With r²SCAN, we obtain for Cs3Cu8Se6 in C2/m a density of 5.99 g/cm³, a decomposition energy ΔEd (compound minus competing phases) of 17 meV/atom, a cohesive energy per atom of 3.41 eV/atom and a DOS(EF) of 0.32 per eV per atom.

Calculations on LiCaInF6 in P-31c with r²SCAN yield a density of 3.85 g/cm³, a decomposition energy ΔEd (compound minus competing phases) of 21 meV/atom and a cohesive energy per atom of 4.62 eV/atom.

With r²SCAN, we obtain for CrTe2 in Pa-3 a density of 6.78 g/cm³, a decomposition energy ΔEd (compound minus competing phases) of 78 meV/atom, a cohesive energy per atom of 2.98 eV/atom and a DOS(EF) of 0.28 per eV per atom.

With r²SCAN, we obtain for Mg3ReN4 in I-42m a density of 5.03 g/cm³.

With r2SCAN+U, we obtain for AgTiF6 in C2 a density of 3.77 g/cm³, a decomposition energy ΔEd (compound minus competing phases) of 59 meV/atom and a DOS(EF) of 0.05 per eV per atom.

With r²SCAN, we obtain for La2Mn3N4 in P-1 a density of 6.20 g/cm³, a decomposition energy ΔEd (compound minus competing phases) of 4 meV/atom and a cohesive energy per atom of 5.09 eV/atom.

Calculations on Lu3IrAg2Al3 in P-62m with r²SCAN yield a density of 9.49 g/cm³, a decomposition energy ΔEd (compound minus competing phases) of 54 meV/atom, a cohesive energy per atom of 4.69 eV/atom and a DOS(EF) of 0.66 per eV per atom.

With r2SCAN+rVV10, we obtain for Tl2OsBr6 in I4/mmm a density of 6.79 g/cm³, a decomposition energy ΔEd (compound minus competing phases) of -34 meV/atom and a cohesive energy per atom of 3.06 eV/atom.

With PBE, we obtain for Cs4EuSi2Te6 in P-31m a density of 4.16 g/cm³, a decomposition energy ΔEd (compound minus competing phases) of 29 meV/atom and a cohesive energy per atom of 3.05 eV/atom.

With r2SCAN+U+rVV10, we obtain for Co2WCl7 in P2/c a density of 3.53 g/cm³ and a decomposition energy ΔEd (compound minus competing phases) of 37 meV/atom.

With r2SCAN+D4, we obtain for Li3MoBr6 in P31m a density of 3.70 g/cm³ and a decomposition energy ΔEd (compound minus competing phases) of 61 meV/atom.

Calculations on LiUCoIr5 in P4/mmm with PBE yield a density of 18.00 g/cm³, a decomposition energy ΔEd (compound minus competing phases) of 67 meV/atom, a cohesive energy per atom of 6.52 eV/atom and a DOS(EF) of 0.93 per eV per atom.